DFT results

DFT-r2SCAN predicts that ordered Hf0.75Ti0.25 (Imm2, No. 44) has a mean Bader charge (Hf) of -0.16 e and a mean Bader charge (Ti) of 0.49 e.
r²SCAN+rVV10 predicts that Ag3TeS4 (I-42m) has a nearest neighbours (Te–S) of 2.49 Å and a nearest neighbours (Ag–S) of 2.51 Å.
DFT-r2SCAN gives Ni4GeSi3 (Pm) (remark: metallic, and in good metals electrons carry most of the heat) an electronic thermal conductivity by Wiedemann Franz at 300 K (PBEsol) of 78 W/(m K), a bulk over shear modulus of 2.02, a longitudinal sound speed of 6.56 km/s, a transverse sound speed of 3.58 km/s, a mean sound speed of 3.99 km/s, a Debye temperature of 516 K and a minimum lattice thermal conductivity of 1.4 W/(m K).
DFT-r2SCAN predicts that La2NF (R-3m) has an energy of formation of -2.27 eV per atom.
r²SCAN+U gives Rb3La3NpO8 (R-3m, No. 166) a calculated band gap of 2.12 eV.
DFT-r2SCAN gives LaMgRh2Si2 (P-3m1) a mean interband ε2 from 800 to 2500 nm of 19.
r²SCAN+U predicts that CuNiCoF6 (C2/c, No. 15) has an electrons per atom (filled shells, Cu 3d) of 9.1, a band centre from the valence band top (filled shells, Cu 3d) of -2.09 eV, an electrons per atom (filled shells, Ni 3d) of 8.1, a band centre from the valence band top (filled shells, Ni 3d) of -2.96 eV, an electrons per atom (filled shells, Co 3d) of 7.1 and a band centre from the valence band top (filled shells, Co 3d) of -2.54 eV.
r²SCAN+rVV10 gives Sr2NpS4 (Pbam, No. 55) a net moment of 0.43 μB per atom.
DFT-r2SCAN predicts that PrPd2O4 (I41/a) has a site moments without 4f moments (Pd) of 0.08 μB.
DFT-r2SCAN gives Ti5WCo4 (P4/mmm, No. 123) a volume of 13.9 Å³ per atom.
r²SCAN+rVV10 gives Sr3Al2Bi4 (C2/c) a field gradient Vzz (Al) of 0.56 ×10²¹ V/m², a field gradient's asymmetry (Al) of 0.81, a quadrupole coupling size (Al) of 1.97 MHz and a highest NQR line (Al) of 0.539 MHz.
DFT-r2SCAN gives ZnGa2 (I4/mmm, No. 139) a mean Bader charge (Zn) of 0.06 e and a mean Bader charge (Ga) of -0.03 e.
r²SCAN+rVV10 gives C13H12AlCl3N2 (P-1, No. 2) a mean Bader charge (N) of -1.43 e, a mean Bader charge (H) of 0.14 e, a mean Bader charge (Al) of 2.48 e, a mean Bader charge (C) of 0.10 e and a mean Bader charge (Cl) of -0.83 e.
r²SCAN shifted to the HSE06 gap gives zirconium tungstate (ZrW2O8) (Pmn21, No. 31) a refractive index at 589 nm (along a) of 1.88, a refractive index at 589 nm (along b) of 1.90 and a refractive index at 589 nm (along c) of 1.90.
DFT-r2SCAN gives Nb3AuSn (P21/m) a states at Fermi level with spin-orbit coupling of 0.54 per eV per atom.
DFT-r2SCAN predicts that nickel monosilicide (NiSi) (C2/m, No. 12) has an elastic constant (C44) of 108 GPa, an elastic constant (C55) of 54.8 GPa, an elastic constant (C66) of 97.4 GPa, an elastic constant (C15) of -44.8 GPa, an elastic constant (C25) of -13.2 GPa and an elastic constant (C35) of 30.1 GPa.
DFT-r2SCAN gives PuIr2 (Fd-3m, No. 227) an electrons per atom (filled shells, Pu 6d) of 2.5, a band centre from the Fermi level (filled shells, Pu 6d) of -3.34 eV, an electrons per atom (filled shells, Pu 5f) of 5.3, a band centre from the Fermi level (filled shells, Pu 5f) of -1.33 eV, an electrons per atom (filled shells, Ir 5d) of 7.8 and a band centre from the Fermi level (filled shells, Ir 5d) of -3.08 eV.
DFT-r2SCAN predicts that BaCaPuO6 (P-31c, No. 163) has a volume of 17.5 Å³ per atom.
DFT-r2SCAN predicts that TlTcF6 (R-3m, No. 166) has a mean electron mass of 2.60 electron masses.
DFT-r2SCAN gives Nb2WRh (P4/mmm, No. 123) an interband ε2 (0.5 eV) of 67, an interband ε2 (0.75 eV) of 47, an interband ε2 (1 eV) of 46, an interband ε2 (1.25 eV) of 48, an interband ε2 (1.5 eV) of 48 and an interband ε2 (2 eV) of 37.
r²SCAN+U predicts that SrCaFeSnO6 (F-43m, No. 216) has a magnetisation of 0.38 T and a spin polarisation at Fermi level of 100 %.
DFT-r2SCAN gives WFeAl (I4mm) a plasma frequency of 4.04 eV, a rms Fermi velocity of 4.41 ×10⁵ m/s, a resistivity times mean free path of 13.6 ×10⁻¹⁶ Ω m², a lowest plasma frequency of 3.14 eV, a highest plasma frequency of 4.43 eV and a resistivity times mean free path along best axis of 11.1 ×10⁻¹⁶ Ω m².
DFT-HSE06 predicts that Fr2KVF6 (R-3m) has a sizes of the largest moments within atomic spheres (V) of 1.56 μB.
r²SCAN+rVV10 gives AgIBr2 (C2/m, No. 12) an electron mass (at 15° from [101]) of 0.12 m_e, an electron mass (along b) of 1.2 m_e and an electron mass (at 20° from [10−1]) of 2.6 m_e.